Simulation summary

According to r2SCAN+rVV10, P-6m2 molybdenum phosphide (10-11) on top of Cmcm indium phosphate (001) has a shortest film–substrate distance of 2.01 angstrom.

At the r2SCAN+rVV10 level, P6<sub>3</sub>/mmc lithium niobite (0001) on top of P4<sub>1</sub>2<sub>1</sub>2 silica(101) shows a shortest film–substrate distance of 1.85 angstrom and an interface dipole barrier of -6.17 eV.

According to r2SCAN+rVV10, Pm-3m YPt<sub>3</sub>(110) on top of I-42d CuPN<sub>2</sub>(110), lattice match 2 has a shortest film–substrate distance of 2.04 angstrom and an interface dipole barrier of -0.511 eV.

At the r2SCAN+rVV10 level, P-6m2 tungsten mononitride (0001) on top of Pc Ag<sub>2</sub>ZnSiS<sub>4</sub>(010) shows a shortest film–substrate distance of 2.33 angstrom and an interface dipole barrier of 0.762 eV.